r²SCAN+rVV10 predicts that a Cl atom (bonded to Ga, and to Ir of the surface; one of 2 alike) of intact adsorbed GaCl3 on Ir(111) (clean surface) (adsorption density 0.98 nm⁻²) (remark: at best metastable, as a reacted form is lower) has an interatomic distance between bonded Cl and Ga atoms of 2.37 Å, a Cl–Ir bond length to the surface of 2.43 Å and a vertical distance above the highest heavy atom of the adsorbate-free surface of 2.5 Å.

r²SCAN+rVV10 gives a Cl atom (in ClGa; bonded to Ga) of reacted GaCl3 (split into ClGa (on Ru) and 2 × Cl (on Ru)) on Ru(0001)-(2×2) with 0.25 ML of O in hcp sites (adsorption density 0.99 nm⁻²) (remark: other products may be lower) an interatomic distance between bonded Cl and Ga atoms of 2.11 Å and a vertical distance above the highest heavy atom of the adsorbate-free surface of 2.9 Å.